r2SCAN predicts that ScFeRu (space group Imma) has an electric field gradient (EFG) V_zz at ruthenium nuclei of -5.45 ×10²¹ V/m², a Ru quadrupolar asymmetry parameter η_Q of 0.27, a magnitude of the Ru quadrupole coupling constant of 60.6 MHz and a highest zero-field quadrupole resonance frequency of the Ru nuclei of 17.9 MHz.
HSE06 gives KAg2InCl6 (space group R3) a theoretical electronic band gap of 3.2 eV.
r2SCAN gives Sc3NiAl3Sn2 (space group P-62m) a volume of 19 Å³ per atom.
r2SCAN+U predicts that CuMg2Co3O8 (space group R3m) has a density ρ of 5.16 g/cc.
r2SCAN predicts that Hf3Se (space group Cmcm) has a mean Bader effective charge Q_B of Hf of 0.54 e and a mean Bader effective charge Q_B of Se of -1.62 e.
r2SCAN+U shifted to the HSE06 gap predicts that SrNi2TeO6 (space group R3) has a photon energy hν at the 1 per micron onset of direct absorption of 4.08 eV, a theoretical onset–gap separation (E_onset − E_gap) of 0.50 eV, a photon energy hν at the 10 per micron onset of direct absorption of 4.67 eV, a direct optical absorption coefficient α at λ = 589 nm of 0.00 per μm and a η_max of an ideal 0.5 μm thick solar cell (direct transitions only) of 0.1 %.
r2SCAN+rVV10 predicts that 119Sn Mössbauer spectroscopy of RbMnSn2I8 (space group P-1) has an average Mössbauer isomer shift (IS) referenced to CaSnO3 or SnO2 of 3.71 mm/s.
r2SCAN+rVV10 gives Rb2NaNbSe4 (space group Fddd) a m_h* along a of 1.9 m₀, an effective mass of holes in the b direction of 2.1 m₀ and an effective mass of holes in the c direction of 33 m₀.